Simulation summary

Compound	System	Theory	Remark	ECN_av(Si)	Average bond length d<sub>avg</sub> at the Si site [angstrom]	Average Bader effective charge of Si [e]	Mean number of cations bound to N	Average bond length d<sub>avg</sub> at the N site [angstrom]	Average Bader effective charge of N [e]
a free-standing (0001) film of 6 cation layers cut from hexagonal (P-3m1) La2O3	indexed on a 3.9 × 3.9 × 6.1 Å cell, 2×2 cell, bare, doped with 1 Si for La and 1 N for O per 53 Å² cell, dopants in the second cation layer	r2SCAN+rVV10	not checked against measurements	4.0	1.689	3.14	4	2.200	-1.97